{"formula": "one palladium atom on an unsupported, defect-free monolayer of 1T-PtSe2", "xc": "rev-vdW-DF2 on r2SCAN+rVV10 geometries", "remark": "not checked against measurements; may not be converged", "barrier to pass through the sheet from where it lands [eV]": 2.14}
{"formula": "O at the coincidence interface of W(001) with TiN(001)", "case": "one solute atom per 0.80 nm², matched at 8:9 surface cells, rotated by 45°, TiN strained by -0.2% and -0.2%", "xc": "RPBE", "remark": "not checked against measurements; an idealized interface, with no sites tried inside the TiN", "segregation energy from an interstitial site in bulk W (negative if bound) (most stable site) [eV]": -3.64}
{"formula": "Ti(0001) with 0.8 F per nm² on its terrace", "case": "etch step *Ti + *F → TiF(g) (the Ti is an adatom, and takes F from the terrace), 1.19 nm² cell", "xc": "transition-state theory on r2SCAN+rVV10", "remark": "not checked against measurements; a higher saddle may lie on the way; r2SCAN+rVV10's magnetism here may be an artefact; the products lie above the transition state", "log10 of the rate constant of crossing the barrier in s⁻¹ (25 °C)": 6.1, "log10 of the rate constant of crossing the barrier in s⁻¹ (250 °C)": 8.9, "log10 of the rate constant of crossing the barrier in s⁻¹ (600 °C)": 10.4}
{"formula": "the gas-phase dissociative ionization e⁻ + RuH(PF3)2 → RuH(PF3) + PF3⁺ + 2 e⁻", "xc": "B2GP-PLYP-D3(BJ)//ωB97X-D3(BJ)", "remark": "not checked against measurements", "thermochemical threshold energy at 0 K [eV]": 13.05}
{"formula": "Ta(NH)Br adsorbed on (10-11)-oriented ε-TaN terminated by nitrogen atoms", "xc": "rev-vdW-DF2", "shortest bond from adsorbate Ta to surface N [Å]": 2.06, "shortest bond from adsorbate Ta to surface Ta [Å]": 2.78, "shortest bond from adsorbate N to surface Ta [Å]": 2.15, "Ta-Br bond length within the adsorbate [Å]": 2.47, "Ta-N bond length within the adsorbate [Å]": 2.02, "N-H bond length within the adsorbate [Å]": 1.03}
{"formula": "an isolated pair of neutral B and Cu atoms", "case": "lowest electronic state found, head-on collision, by centre-of-mass energy", "xc": "scalar-relativistic PBE0", "remark": "not checked against measurements", "distance of closest approach (at 1000 eV) [Å]": 0.3218, "distance of closest approach (at 3000 eV) [Å]": 0.1982}
{"formula": "the reaction SiI3N(C(CH3)(NCH3))(CH3)* → Me-amd* + SiI3* on Sc/Si-terminated ScSi(010) (axes c < a < b)", "case": "Me-amd: N,N'-dimethylacetamidinate", "xc": "harmonic transition-state theory on rev-vdW-DF2", "remark": "this method missed its lab check on barriers; the program warned about an electronic state; it probably has a faster way to split; only an estimate, as no saddle converged; a reactant or product has no intact minimum", "log10 of the backward rate constant in s⁻¹ (300 °C, per site at unit coverages)": -15.7}
{"formula": "reaction [CH3][N]1[SiH]2[N]([CH3])[C]12[CH3]* → cyclo[C(CH3)(NCH3)N(CH3)SiH]* on Ir(111)", "xc": "harmonic transition-state theory on optB88-vdW//rev-vdW-DF2", "remark": "the same calculation in rev-vdW-DF2 missed its lab check on barriers; it probably has a faster way to split; further bonds break past the saddle", "log10 of the reaction probability per collision from the gas (300 °C)": 0.0}
{"formula": "an isolated pair of neutral V and Ge atoms", "case": "lowest electronic state found, head-on collision, by centre-of-mass energy", "xc": "scalar-relativistic CCSD(T)", "remark": "not checked against measurements; less sure, as one determinant describes the pair poorly", "distance of closest approach (at 30 eV) [Å]": 1.265}
{"formula": "Al-doped polar orthorhombic (Pca2_1) HfO2 with Al on 6.25% of cation sites, compensating vacancies on 1.56% and uncompensated vacancies on 1.56% of the O sites", "case": "fully relaxed, one Hf30Al2O62 SQS, uniform switching through the tetragonal P4_2/nmc structure", "xc": "r2SCAN", "remark": "the same calculation in r2SCAN+rVV10 missed its lab check; the tetragonal structure is distorted; real films switch at far lower fields", "intrinsic coercive field from the path's steepest slope (forward) [MV/cm]": 16.1, "intrinsic coercive field from the path's steepest slope (backward) [MV/cm]": 5.8}
{"formula": "Si", "case": "nitrogen-vacancy complex, lowest-energy structure taken separately for each charge", "xc": "HSE06", "relaxation volume (charge +1, Fermi level at the valence band top) [Å³]": -28.5, "relaxation volume (charge +1, Fermi level at the conduction band bottom) [Å³]": -31.4, "slope of the formation energy with tensile biaxial strain in the (001) plane (charge +1, Fermi level at the valence band top) [meV/%]": 220, "slope of the formation energy with tensile strain under uniaxial stress along [110] (charge +1, Fermi level at the valence band top, minimum over orientations) [meV/%]": 2, "slope of the formation energy with tensile strain under uniaxial stress along [110] (charge +1, Fermi level at the valence band top, maximum over orientations) [meV/%]": 203}
{"formula": "bare Ru(0001) versus amorphous SiO2 with 4.1 OH per nm²", "case": "initial uptake of MoCl5 after the inhibitor butylphosphonic acid (100 Pa; a layer with a one-molecule gap in each cell wherever it stays), precursor at 10 Pa", "xc": "transition-state theory on optB88-vdW//r2SCAN+rVV10 (no better than guessing on published processes)", "remark": "r2SCAN+rVV10 missed its lab check on sticking probabilities; first steps on ideal surfaces, not a film's selectivity; one patch of a glass that a learned potential made; the slab has a lower form; this approach missed its lab check on selectivity", "log10 of the uptake rate on Ru(0001) over that on SiO2 (250 °C)": 0.0}
{"formula": "rutile MgF2", "case": "nitrogen-on-fluorine substitution", "xc": "r2SCAN with HSE06 band edges", "remark": "a further charge may be stable", "highest stable charge [e]": 3, "lowest stable charge [e]": -2}
{"formula": "gas-phase dissociative electron attachment e⁻ + V(OiPr)2 → V(OiPr) + OiPr⁻", "xc": "PBE0-D3(BJ)//ωB97X-D3(BJ)", "remark": "not checked against measurements", "thermochemical threshold energy at 0 K [eV]": 3.06}
{"formula": "amorphous Ga-Zn oxide (Ga:Zn = 1:2)", "case": "O atom (bonded to 1 Ga and 3 Zn; 3.25 Å from the defect) at an O vacancy (charge +2; the missing O was bonded to 4 Zn; nearest metals Zn at 2.1 Å, Zn at 2.4 Å, Zn at 2.5 Å, Zn at 2.9 Å and Ga at 3.0 Å)", "xc": "r2SCAN", "remark": "such values missed their lab check; a learned potential made the glass; includes a lasting rearrangement of the glass", "quadrupole coupling C_Q of ¹⁷O [MHz]": 3.05, "field-gradient asymmetry η": 0.70}
{"formula": "amorphous InGaZnO4 of low density (5.53 g/cm³)", "case": "In atom (neighbours O at 2.13, 2.13, 2.16 and 2.20 Å; nearest metal Zn at 2.82 Å; 3.67 Å from the defect) with the most spin in its sphere at an O vacancy holding one H (charge 0; as H on metal; the missing O was bonded to 1 In, 2 Ga and 1 Zn; nearest metals Ga at 1.8 Å, In at 2.5 Å, Ga at 2.6 Å, Zn at 2.6 Å and Zn at 3.3 Å)", "xc": "LAK on r2SCAN geometries", "remark": "not checked against measurements; a learned potential made the glass; it may ionize in a larger cell; the isotropic part lacks core polarization; this form is never the stable one in HSE06", "isotropic ¹¹⁵In hyperfine coupling [MHz]": 4645, "principal ¹¹⁵In hyperfine value (smallest in size) [MHz]": 4540, "principal ¹¹⁵In hyperfine value (middle in size) [MHz]": 4544, "principal ¹¹⁵In hyperfine value (largest in size) [MHz]": 4849}
{"formula": "CCC(a) → C2(a) + C(a) on the ruthenium (10-11) surface", "xc": "harmonic transition-state theory on r2SCAN+rVV10//rev-vdW-DF2", "remark": "the same calculation in rev-vdW-DF2 missed its lab check on barriers", "log10 of the forward rate constant in s⁻¹ (200 °C)": 4.6, "log10 of the forward rate constant in s⁻¹ (300 °C)": 6.1, "log10 of the forward rate constant in s⁻¹ (400 °C)": 7.2, "log10 of the backward rate constant in s⁻¹ (300 °C, per site at unit coverages)": -1.5}
{"formula": "dissociative electron ionisation of an isolated NbO(NH2)2 molecule giving neutral Nb(NH2)2, O⁺ and 2 outgoing electrons", "xc": "r2SCAN-D4//ωB97X-D3(BJ)", "remark": "not checked against measurements", "thermochemical threshold energy at 0 K [eV]": 21.59}
{"formula": "CHCHCHCCCHO adsorbed on Rh(211)", "xc": "r2SCAN+rVV10//rev-vdW-DF2", "remark": "the same calculation in rev-vdW-DF2 missed its lab check; the slab's lower magnetic state isn't used", "formation energy (against CH4(g), H2O(g) and H2(g)) [eV]": 6.50}
{"formula": "decomposition of adsorbed HCOOH to adsorbed HCO and adsorbed OH on Mo(110) with 5.3 preadsorbed Br atoms per nm²", "case": "in-plane cell area 1.12 nm²", "xc": "RPBE//rev-vdW-DF2", "remark": "not checked against measurements; the layer rearranges into a higher form than its reference, and a lower one may exist", "reaction energy (each species adsorbed separately) [eV]": -1.20}
{"formula": "amorphous Al2O3 with 7.2 OH/nm²", "case": "MoO2Br2 adsorbed on a full inhibitor layer of bis(dimethylamino)dimethylsilane (bound by SiMe2(NMe2)2 + H* → SiC4H12N* + C2H7N; 1.8 per nm²), A = 1.11 nm² per cell", "xc": "r2SCAN+rVV10", "remark": "not checked against measurements; includes a rearrangement of the surface; one patch of a glass that a learned potential made; the slab has a lower form", "molecular adsorption energy (negative if bound) [eV]": -1.31}
{"formula": "a single Rh adatom on β-Si3N4(10-10) with 4.5 NH2 and 4.5 NH per nm²", "case": "unreacted with the surface", "xc": "HSE06+D3(BJ)//r2SCAN+rVV10", "remark": "the same calculation in r2SCAN+rVV10 missed its lab check; an atom lies within the surface", "binding energy against the free atom (positive if bound) [eV]": 1.92}
{"formula": "free-standing β-Ga2O3 (100) slab (C2/m phase) with 6 cation layers", "case": "indexed on a 12.2 × 3.0 × 5.8 Å cell, 2×1 cell, with 1 × (O replaced by 2 F) on each face per 35 Å² cell", "xc": "r2SCAN+rVV10", "remark": "not checked against measurements", "mean bond length in cation layer 1 (counted from the surface, mean of both faces) [Å]": 1.881, "mean bond length in cation layer 2 (counted from the surface, mean of both faces) [Å]": 1.930, "mean bond length in cation layer 3 (counted from the surface, mean of both faces) [Å]": 1.930}
{"formula": "rutile TiO2 supercell (8 formula units) with 1 Sn substituting for Ti", "case": "film of Cm symmetry, (110) orientation, epitaxially clamped to MoO2, axes of the rutile aristotype, a ≤ b convention", "xc": "PBEsol", "remark": "not checked against measurements", "lattice constant a [Å]": 4.776, "lattice constant b [Å]": 4.776, "lattice constant c [Å]": 2.773, "volume per formula unit [Å³]": 31.61, "largest deviation of a cell angle from 90° [degrees]": 2.0}